Computed values

Formula; Symmetry; Case; Method; Result
Cu3PSe2S2; No. 31; Ag incorporated on the Cu sublattice (Ag_Cu); the study of a defect (r²SCAN, against HSE06's band edges); "defect's formation energy in mid-gap, under the growth that favours it 0.16 eV; defect's formation energy in mid-gap on its cheapest site, under the growth that favours it 0.16 eV"
ZrHf3; No. 187; -; DFT (r2SCAN); volume 22.6 Å³ per atom
HfSeS; No. 156; -; r²SCAN+D4; step in the vacuum level across a free layer 0.06 eV
Ti4CO; No. 119; -; DFT (r2SCAN); "shear modulus 103 GPa; Young's modulus 258 GPa"
Fe3GaSi2; P6/mmm; (10-10) surface; RPBE; adsorption energy of O by RPBE -0.214 eV
WIn7Se20; No. 1; -; r²SCAN+rVV10; "density 5.43 g/cm³; energy above competing phases 143 meV/atom; cohesive energy 3.24 eV/atom"
PbAg2SeS2; No. 36; -; HSE06+D3; computed band gap 0.24 eV
strontium fluoroiodide (SrIF); No. 129; -; r²SCAN+rVV10; "shear modulus 17 GPa; Young's modulus 41 GPa"
SnCdCuAgSe4; No. 82; -; DFT (r2SCAN); energy of formation -0.42 eV per atom
Lu2O4; No. 12; F interstitial (F_i); the study of a defect (r²SCAN, against HSE06's band edges, with one trapped carrier's self-interaction removed); "defect's formation energy in mid-gap, under the growth that favours it -0.43 eV; interstitial's formation energy in mid-gap, from its element -3.22 eV"
SnIrSe; Pbca; -; DFT (r2SCAN); "density-of-states mass of the electrons 5.36 mₑ; density-of-states mass of the holes 1.45 mₑ; mean hole mass in r2SCAN 0.70 mₑ; electrons' least distance to the next band, among the states near their edge 0.00 eV; electron mass in the lightest direction 1.41 mₑ; electron mass in the heaviest direction 3.60 mₑ"
hafnium tritelluride (HfTe3); No. 11; -; vdW-DF3-opt2; "density 8.16 g/cm³; energy above competing phases -10 meV/atom; states at Fermi level 0.33 per eV per atom"
Sn4(CO3)Cl6·H2O(012); No. 11; -; HSE06, with the vacuum from r²SCAN+rVV10; electron affinity by HSE06 at the most stable face 2.87 eV
Ni5Mo; No. 189; -; DFT (r2SCAN); volume 11.2 Å³ per atom
Zr7Pt3; P63mc; -; DFT (r2SCAN); "density 9.39 g/cm³; energy above competing phases 6 meV/atom; cohesive energy 6.43 eV/atom; states at Fermi level 1.04 per eV per atom"
Ti2CaN3(101); No. 71; -; DFT (r2SCAN); work function 2.60 eV